DFT results

Formula; Space group; System; Method; Remark; Result
Nb2LaCsO7; #26; -; DFT (r2SCAN); -; heat of formation -3.11 eV atom⁻¹
BiMgSrI; #164; -; r²SCAN+rVV10; -; V/N 36.8 Å^3/atom
MoRbO3; #221; compare: mixture; DFT-LDA; -; band gap calculated within the local density approximation 0.00 eV
Ga4As2O9; #10; -; DD-RSH-CAM with spin-orbit coupling; -; calculated Eg^dir − Eg (DD-RSH-CAM) 0.00 eV
GeMoSi2Te3O2F16; #5; -; r²SCAN+D4; -; "calculated density 4.23 g/cm³; E_compound − E_competing phases 45 meV/atom"
Ni8Ir15Au4; C2/m; -; DFT (r2SCAN); -; V/N 13.8 Å^3/atom
Nb8RuO9; #47; -; DFT (r2SCAN); the magnetic order is undecided; magnetic moment per atom 0.01 Bohr magnetons per atom
CuRh4MnBa4; #10; (001) facet; DFT (r2SCAN); -; electron work function 2.28 eV
Be2LiBO4; #31; (010) facet; DFT (r2SCAN); -; IP 6.19 eV
HoScB4; P6/mmm; (20-23) surface; DFT (r2SCAN); -; surface energy σ 2.34 J m⁻²
Nb3CuO8; #63; -; DFT (r2SCAN); -; heat of formation -2.54 eV atom⁻¹
CsCuZrSe2S; Cmcm; -; an optimally tuned hybrid (PBE-based); -; "SR exact-exchange weight from optimal tuning 29.9 %; Wannier function spread (tuning orbital) 3.10 Å²"
In4Ni3K; #166; -; r²SCAN+rVV10; -; B0 44 GPa
TiNa2O3; #36; -; DFT (r2SCAN); -; V/N 14.4 Å^3/atom
GaNi6O8; #225; -; DFT (r2SCAN); -; V/N 9.4 Å^3/atom
Co2YSi3; #164; -; DFT (r2SCAN); -; "modulus of elasticity in shear 77 GPa; E 196 GPa"